Calculations on the Al–F complex (Al_Ga–F_N) in gallium nitride (in the q = 0 charge state) with DFT (r2SCAN) (remark: such values missed their lab check) yield a N 1s XPS binding energy shift from the pristine host (initial-state approximation, one atom 2.0 Å away from the defect center) of -0.36 eV, a N 1s XPS binding energy shift from the pristine host (initial-state approximation, one atom 2.2 Å away from the defect center) of -0.18 eV, a N 1s XPS binding energy shift from the pristine host (initial-state approximation, one atom 2.4 Å away from the defect center) of -0.06 eV, a N 1s XPS binding energy shift from the pristine host (initial-state approximation, one atom 3.2 Å away from the defect center) of 0.08 eV, an initial-state N 1s core-level binding-energy shift relative to the perfect crystal (single atom 3.3 Å from the defect center, lower value of the 2 inequivalent sites at that distance) of 0.05 eV and a N 1s BE(defective) − BE(pristine), initial state only, single atom, higher-valued of 2 kinds of site at 3.3 Å from the defect centre of 0.23 eV.
With LAK on r2SCAN geometries, we obtain for a Ga atom (neighbours O at 1.82, 1.83, 1.84 and 1.93 Å; nearest metal In at 3.10 Å; 2.08 Å from the defect) at an O vacancy (charge +2; the missing O was bonded to 1 In, 1 Ga and 1 Zn; nearest metals Ga at 2.1 Å, Zn at 2.1 Å, In at 2.2 Å, Ga at 3.1 Å and Ga at 3.3 Å) in amorphous multicomponent oxide with In, Ga and Zn cations in a mole ratio of 3:2:1 (remark: such values missed their lab check; a learned potential made the glass) a C_Q(⁷¹Ga) of 28.7 MHz and a quadrupolar asymmetry of 0.07.
With DFT (PBEsol), we obtain for the N–Ta complex (N_S–Ta_Mo) in 2H-molybdenum disulfide (#194) (2H polytype, at the measured lattice, charge -1, Cs symmetry, local vibrational mode: the 2nd highest of 3) a harmonic frequency of 583 1/cm.
Calculations on Ge on As's site in luzonite Ga3AlAs4 (P-43m) (an ordered alloy) with DFT (r2SCAN) yield an unpaired electron count at charge 0 of 1, an unpaired electron count at charge -1 of 0.0 and a Ge site-projected magnetic moment inside the PAW augmentation sphere, defect charge 0 of 0.16 μ_B.
Calculations on the reaction GeH₂(OH)-GeH₃ + NH₂O⁻ (Ge-Ge cleavage, aqueous, Ge cluster model) (3 added explicit waters, c(etchant) = 1 mol/L, along the associative path) with B3LYP-D4/C-PCM (remark: this method missed its lab check; ωB97M-V's barriers for Ge and SiGe are far above those from measured etch rates) yield a Gibbs free energy at 25 °C of the upper point relative to the lower point (points taken from the ωB97M-V barrier) of 81.9 kJ/mol.
With DD-PBE0, we obtain for interstitial Cl in amorphous In-Ga oxide (In:Ga = 1:5) (mean over sites, Fermi level at the conduction band minimum, against ½Cl2) (remark: a learned potential made the glass; not checked against measurements) a ΔEf (charge -1) of -1.43 eV.
Calculations on initially bare Ge(100), with buckled dimers (p(2×2)), after adsorbing 1.6 S per nm² (1.28 nm² cell) with r2SCAN+rVV10 (remark: a rebuilt layer, which a real surface needn't reach; from a provisional projection) yield a mean ICOHP in the starting surface of the germanium–germanium back bonds that remain intact, surface Ge subsequently bonded to 1 added S of -4.80 eV and a mean ICOHP per intact Ge–Ge back bond in the modified surface, surface Ge carrying 1 added S of -4.74 eV.
With ωB97M-V//r2SCAN+rVV10, we obtain for the etch step (*O)2SiF2 + HCl(g) + H2O(g) → (*O)SiClF2 + *OH + H2O(g) (HCl breaking the Si-O back bond, with H2O as the proton's relay; once the site has reacted with 1 HF) on amorphous SiO₂ with an OH coverage of 4.1 nm⁻² (Si site with initial d(Si–F) = 1.57, 1.58 Å and d(Si–O) = 1.59, 1.61 Å, 1.45 nm² supercell) (remark: not checked against measurements; a proton is already shared or passed in the adsorbed state; one patch of a glass that a learned potential made; one site of one small amorphous model; the surface is metastable, as it has a lower form) a coadsorption energy of the two molecules before reaction (negative = bound) of -1.03 eV.
Calculations on the ligand transfer F* + SiCl3(CH3) → Cl* + SiFCl2(CH3), which hands Cl to a top Sn atom (originally bonded to 6 F) on SnF₄(001) (surface area of 1.65 nm² per cell) with transition-state theory on ωB97M-V//r2SCAN+rVV10 (remark: r2SCAN+rVV10 missed its lab check on barriers) yield a base-10 logarithm of the forward rate per unoccupied site in s⁻¹, from the gas at 1 Torr, 150 °C of -6.9, a base-10 logarithm of the forward rate per unoccupied site in s⁻¹, from the gas at 1 Torr, 250 °C of -5.6, a base-10 logarithm of the forward rate per unoccupied site in s⁻¹, from the gas at 1 Torr, 350 °C of -4.6, a base-10 logarithm of the forward rate constant in s⁻¹ at 150 °C, with the adsorbed state as the initial state of 0.7, a base-10 logarithm of the forward rate constant in s⁻¹ at 250 °C, with the adsorbed state as the initial state of 2.8 and a base-10 logarithm of the forward rate constant in s⁻¹ at 350 °C, with the adsorbed state as the initial state of 4.2.
With DFT (r2SCAN), we obtain for the 78 O atoms in amorphous In-Zn-O with In:Zn = 1:5 (melt-quench model no. 4, without defects) (remark: such values missed their lab check; a learned potential made the glass) a ¹⁷O C_Q magnitude averaged over all sites of 2.47 MHz, a mean absolute ¹⁷O C_Q of the 4 OM3 sites (M = metal) of 3.95 MHz and a mean absolute ¹⁷O C_Q of the 72 OM4 sites (M = metal) of 2.41 MHz.
With DFT (r2SCAN), we obtain for the rhodium silicide Rh₂Si (#62) (Co₂Si-type phase, lattice parameters b < a < c, shear deformation in the (101)[010] system with relaxation of the other stresses) a Rh-Si bond length (most elongated bond of this type) under a shear strain of 14% of 2.912 Å.
With RPBE, we obtain for a single Y adatom on the W(110) surface (remark: the same calculation in r2SCAN+rVV10 missed its lab check on metal adatoms) a ΔE_ads from the free atom (negative = exothermic) of -4.784 eV.
Calculations on an O atom (bonded to 2 In and 3 Zn; 3.10 Å from the defect) at an O vacancy (charge 0; the missing O was bonded to 2 In and 2 Zn; nearest metals Zn at 1.5 Å, Zn at 1.6 Å, In at 2.3 Å, In at 2.6 Å and Zn at 2.9 Å) in amorphous In-Zn oxide (In:Zn = 1:2) with DFT (r2SCAN) (remark: not checked against measurements; a learned potential made the glass; with the core hole its sign may differ) yield an O 1s XPS binding energy shift (initial-state approximation) referenced to the mean of all O sites in the defect-free film of 0.45 eV and an initial-state oxygen 1s core-electron binding energy minus that of the same atom without the defect of 0.09 eV.
With LAK on r2SCAN geometries, we obtain for a Zn atom (bonded to 5 O; 3.98 Å from the defect) at an O vacancy (charge +2; the missing O was bonded to 2 In and 2 Zn; nearest metals Zn at 2.2 Å, Zn at 2.2 Å, Ga at 2.7 Å, In at 2.8 Å and In at 2.9 Å) in amorphous multicomponent oxide with In, Ga and Zn cations in a mole ratio of 1:1:4 (remark: such values missed their lab check; a learned potential made the glass) a ⁶⁷Zn quadrupole coupling constant (C_Q) of 33.3 MHz.
With HSE06 on r2SCAN geometries, we obtain for an O atom (bonded to 4 In; 3.51 Å from the defect) at an O vacancy holding two H (charge +2; as one H on metal and a hydroxyl; the missing O was bonded to 2 In and 2 Zn; nearest metals Zn at 2.2 Å, In at 2.2 Å, Zn at 2.3 Å, In at 2.6 Å and In at 2.9 Å) in amorphous In-Zn-O with In:Zn = 2:1 (remark: such values missed their lab check; a learned potential made the glass; includes a lasting rearrangement of the glass) a C_Q(¹⁷O) of 1.97 MHz.
Calculations on an O atom (bonded to H and C, and to Ti of the surface; donating an H bond to Cl) of intact adsorbed EtOH on chlorinated rutile TiO2(110), with 2.6 terminal Cl and 2.6 bridging Cl per nm² (coverage 0.87 per nm²) with r2SCAN ΔSCF on r2SCAN+rVV10 geometries (remark: its lab check passed, but had no case like this) yield a binding energy Eb of the oxygen 1s level with respect to the vacuum level of the surface without adsorbates (calibrated to one measured line) of 539.15 eV, an O 1s core-level shift with respect to the substrate line of 2.58 eV, an initial-state part of BE(O 1s) − BE(substrate O 1s) of 0.98 eV and a relaxation contribution to the O 1s chemical shift with respect to the substrate peak of 1.60 eV.